With r2SCAN+rVV10, we obtain for the neutral Li interstitial in TiCo2Se3 in P21/m (24 atoms per supercell) a maximum host-atom displacement Δr_max of 0.124 Å.
With r²SCAN, we obtain for the neutral H interstitial in ordered Cd0.8Hg0.2Te in Cm (30 atoms per supercell) a maximum host-atom displacement Δr_max of 0.557 Å.